With DD-PBE0, we obtain for substitutional hydrogen on an oxygen site, H_O, in amorphous indium gallium tin oxide (In:Ga:Sn = 1:1:1) (site average) (remark: a learned potential made the glass; not checked against measurements) an energy change per H on filling the vacancy from H2 gas (negative if energy is released), charge state 0 when empty and +1 when filled, E_F = E_C of 0.07 eV and an energy change per H on filling the vacancy from H2 gas (negative if energy is released), charge state +2 when empty and +1 when filled, E_F = E_C of -0.53 eV.
With HSE06 (relaxed in HSE06), we obtain for an O vacancy filled by one H in amorphous In2O3 (150-atom simulation cells) (site average) (remark: a learned potential made the glass; not checked against measurements) an energy change per H on filling the vacancy from H2 gas (negative if energy is released), charge state 0 when empty and +1 when filled, E_F = E_C of -0.81 eV and an energy change per H on filling the vacancy from H2 gas (negative if energy is released), charge state +2 when empty and +1 when filled, E_F = E_C of 0.47 eV.